According to r²SCAN, Y3Ag4Zn2 [Amm2] has a colour CIELAB (L*) of 81, a colour CIELAB (a*) of -6, a colour CIELAB (b*) of 2 and a colour CIELAB (C*) of 6. According to r2SCAN+rVV10, PtIrSe4 [#10] has a colour CIELAB (L*) of 73, a colour CIELAB (a*) of 0.00, a colour CIELAB (b*) of -1 and a colour CIELAB (C*) of 1. According to r²SCAN, TiPd9In2 [P4/mmm] has a colour CIELAB (L*) of 86, a colour CIELAB (a*) of -1, a colour CIELAB (b*) of 8 and a colour CIELAB (C*) of 8. At the r2SCAN+rVV10 level, ordered Sr0.5Ca0.5LaS2 [#10] shows a colour CIELAB (L*) of 41, a colour CIELAB (a*) of -7, a colour CIELAB (b*) of 9 and a colour CIELAB (C*) of 12.